{"formula": "In4SiGeO2", "sg": "C2", "xc": "SevenNet-l3i5 (machine-learned potential)", "mixing energy relative to In₂GeO and In₂SiO in the I4̄2d structure [meV per atom]": -0.234}
{"formula": "In8Si3GeO4", "sg": "C2", "xc": "optB88-vdW", "remark": "doubtful: it includes the strain energy of another functional's geometry", "mixing energy relative to In₂GeO and In₂SiO in the I4̄2d structure [meV per atom]": 0.623}